First-principles data

Task: estimate the DD-PBE0 on HSE06 geometries result for Mn on Ga's site next to a vacancy of Ga in wurtzite GaN (space group P63mc) (charge +2, spin 5/2, about Cs symmetry, nucleus: Ga with 4 N at 1.92 to 2.00 Å, 3.17 Å from the atom with the most spin, mean of 2 alike) (remark: a state with opposed spins is lower; the ground state is unsure).
Answer: quadrupole coupling eQVzz/h of ⁶⁹Ga 27.8 MHz and net spin on the atom (in its Voronoi cell) 0.010 electrons